With DFT (PBEsol), we obtain for Ga$_2$AlAsSb$_2$ [P3m1] (remark: doubtful) a stiffness matrix element C44 of 28.71 GPa, a VRH Poisson's ratio of 0.287, an estimated Vickers hardness (empirical correlation) of 4.211 GPa, an isotropic aggregate V$_P$ of 4.313 km s⁻¹, an aggregate shear-wave velocity V$_S$ of 2.359 km s⁻¹ and a Debye temperature from elastic constants of 261.8 K.